Simulation summary

ScPbIO6 (P312)
functional: MACE-MPA-0 (machine-learned potential)
formation energy from the elements: -1.7 eV atom⁻¹